At the r2SCAN+rVV10 level, Ca2Rh3Ni [#166] (+2% uniaxial strain along [1-100]) shows a N(E) within ~0.2 eV of E_F of 0.805 states/eV per atom, an E(ε) − E(0) of 3.024 meV per atom and a uniaxial normal stress (compression negative) of 2.946 GPa.
According to HSE, Au2Ge2BiSb [#6] (-1% uniaxial strain along [001]) (remark: doubtful: it relaxed to a cell whose proportions differ from the given one's by over 8%) has a N(E) within ~0.2 eV of E_F of 0.398 states/eV per atom, an E(ε) − E(0) of 0.487 meV per atom and a uniaxial normal stress (compression negative) of -0.508 GPa.
According to r2SCAN+rVV10, Ba3PtAu2Sb3 [#155] (on the lattice of Ba3PtAu2As3) has a N(E) within ~0.2 eV of E_F of 0.181 states/eV per atom.
According to GGA-PBEsol, Pt3S [#63] has a N(E) within ~0.2 eV of E_F of 0.642 states/eV per atom.
At the HISS level, HfGaAl [#51] shows a N(E) within ~0.2 eV of E_F of 0.327 states/eV per atom.
At the GGA-PBEsol level, MgRuGa [#47] (+2.4% biaxial strain in the (100) plane) shows a N(E) within ~0.2 eV of E_F of 0.691 states/eV per atom, a mean carrier speed at the Fermi energy of 4.118 10⁵ m/s, an E(ε) − E(0) of 8.739 meV per atom and a mean in-plane normal stress in the tension-positive convention of 2.914 GPa.
According to DFT-LDA, WPtRu [#129] (on the lattice of WPtCu) has a N(E) within ~0.2 eV of E_F of 0.806 states/eV per atom.
According to r²SCAN, Nb4Ru [#87] has a N(E) within ~0.2 eV of E_F of 0.637 states/eV per atom.
At the HSE level, AuInSb [#129] shows a N(E) within ~0.2 eV of E_F of 0.332 states/eV per atom.
According to r2SCAN-L, ZrAuCu4 [#216] has a N(E) within ~0.2 eV of E_F of 0.546 states/eV per atom.
According to mBEEF, Zr2Si2TeSe [#99] (+2% biaxial strain in the (110) plane) (remark: doubtful: it relaxed to a cell whose proportions differ from the given one's by over 8%) has a N(E) within ~0.2 eV of E_F of 0.234 states/eV per atom, an E(ε) − E(0) of 4.373 meV per atom and a mean in-plane normal stress in the tension-positive convention of 1.660 GPa.
At the LAK level, Ir2Cd3 [P-3m1] shows a N(E) within ~0.2 eV of E_F of 0.648 states/eV per atom.
According to HSE, Sr2Ca [#139] (remark: doubtful: the average over energy may be far from the value at the Fermi level itself, and can even change the other way) has a N(E) within ~0.2 eV of E_F of 0.960 states/eV per atom.
According to PBEsol+D3(BJ), Cu2Sn3 [#164] has a N(E) within ~0.2 eV of E_F of 0.381 states/eV per atom.
At the r2SCAN+D3(BJ)-ATM level, WNbSiN [#25] shows a N(E) within ~0.2 eV of E_F of 0.350 states/eV per atom, a mean carrier speed at the Fermi energy of 5.154 10⁵ m/s, an unscreened plasma energy averaged over polarisation directions of 4.697 eV and a ⟨ρλ⟩ (orientational average) of 14.72 10⁻¹⁶ Ω m².
At the DFT-LDA level, MgHf3C [#221] (on the lattice of MgTi3C) shows a N(E) within ~0.2 eV of E_F of 0.411 states/eV per atom.
At the SCAN+rVV10 level, Ru3Zn [#187] (-1% biaxial strain in the (10-10) plane) shows a N(E) within ~0.2 eV of E_F of 0.512 states/eV per atom and a mean carrier speed at the Fermi energy of 5.424 10⁵ m/s.
At the WC level, CaNi2Al [#166] shows a N(E) within ~0.2 eV of E_F of 0.609 states/eV per atom and a mean carrier speed at the Fermi energy of 4.568 10⁵ m/s.
According to HSE, LaPdGaSn [#160] has a N(E) within ~0.2 eV of E_F of 0.378 states/eV per atom and a mean carrier speed at the Fermi energy of 6.812 10⁵ m/s.
At the rVV10 level, HfNi2B2 [#139] shows a N(E) within ~0.2 eV of E_F of 0.552 states/eV per atom.
According to DFT-LDA, Heusler LuPd2Sn (on the lattice of ScPd2Sn) has a N(E) within ~0.2 eV of E_F of 0.429 states/eV per atom and a mean carrier speed at the Fermi energy of 5.512 10⁵ m/s.
According to TM, AlNi [#166] has a N(E) within ~0.2 eV of E_F of 0.411 states/eV per atom and a mean carrier speed at the Fermi energy of 6.138 10⁵ m/s.
According to SCAN+rVV10, W2Ru3Ir3 [#38] has a N(E) within ~0.2 eV of E_F of 0.452 states/eV per atom.
At the MS2 level, NaCl-type scandium monoselenide (+0.75% biaxial strain in the (110) plane) shows a N(E) within ~0.2 eV of E_F of 0.589 states/eV per atom, a mean carrier speed at the Fermi energy of 6.796 10⁵ m/s, an E(ε) − E(0) of 0.728 meV per atom and a mean in-plane normal stress in the tension-positive convention of 1.116 GPa.
According to HSE12, Zr2NbIn [#123] has a N(E) within ~0.2 eV of E_F of 0.687 states/eV per atom and a mean carrier speed at the Fermi energy of 4.671 10⁵ m/s.
According to optB88-vdW, Ti6HfAl [P-6m2] has a N(E) within ~0.2 eV of E_F of 0.925 states/eV per atom.
According to r2SCAN+rVV10, TaPd2Zn [#123] has a N(E) within ~0.2 eV of E_F of 0.457 states/eV per atom.
According to GGA-PBEsol, Hf2Mo [#12] (remark: doubtful: it relaxed to a cell whose proportions differ from the given one's by over 8%) has a N(E) within ~0.2 eV of E_F of 1.414 states/eV per atom, a mean carrier speed at the Fermi energy of 3.267 10⁵ m/s, an unscreened plasma energy averaged over polarisation directions of 5.297 eV, a ħω_p,ab of 5.741 eV, a c-axis Drude plasma frequency of 4.275 eV and a ⟨ρλ⟩ (orientational average) of 7.042 10⁻¹⁶ Ω m².
According to optPBE-vdW, Ta2Mo2C3 [#160] has a N(E) within ~0.2 eV of E_F of 0.481 states/eV per atom.
According to mBEEF, NbO-type tungsten mononitride has a N(E) within ~0.2 eV of E_F of 0.259 states/eV per atom.
According to GGA-PBEsol, SrYCd4 [#119] (on the lattice of SrYGa4) has a N(E) within ~0.2 eV of E_F of 0.837 states/eV per atom.
At the r²SCAN level, PdNi2Ga [P4/mmm] (+1.6% biaxial strain in the (110) plane, other dimensions held) shows a N(E) within ~0.2 eV of E_F of 0.631 states/eV per atom, a mean carrier speed at the Fermi energy of 2.976 10⁵ m/s, a DOS spin polarization near E_F of -65.48 %, a maximum local spin moment of 0.498 μB, an E(ε) − E(0) of 8.266 meV per atom and a mean in-plane normal stress in the tension-positive convention of 6.396 GPa.